Within PET-MAD-S 1.6 (machine-learned potential), HfNbTa2Ge2 (space group Cmcm) (at 2.5 GPa) (remark: without LO-TO splitting) is found to have a top zone-centre optical mode of 269 cm^-1.
Ca2SCl2 (space group P-3m1, no. 164) was studied in optB88-vdW, where its bulk modulus B equals 31 GPa.
Within DFT (r2SCAN), Cs2Na3AgF6 (space group C2, no. 5) is found to have a lowest optical-branch frequency at the BZ center (negative for an imaginary mode) of 45.96 cm^-1, a mean high-frequency relative permittivity of 2.242 and a long-wavelength refractive index n_∞ averaged over polarisation directions of 1.497.
NbVC (space group I-42d, no. 122) was studied in PET-MAD-S 1.6 (machine-learned potential), where its formation energy from the elements equals -0.51 eV atom⁻¹.